Simulation summary

Mg2Au3Al (Cmmm), (130) surface, ending in Au over Au and Mg2Al by DFT-r2SCAN → work function 4.66 eV
Ag1 Ba1 Mg2 Pt1 (I4mm), (110)-oriented surface, top layer BaPtAg, then 2 Mg by DFT-r2SCAN → work function 2.77 eV
Dy4 Mg1 Rh1 (F-43m), (100)-oriented surface, top layer 2 Mg, then Dy by DFT-r2SCAN → work function 3.41 eV
Bi6 O12 Se1 (R-3), (10-11)-oriented surface, top layer O, then Bi by DFT-r2SCAN → work function 5.24 eV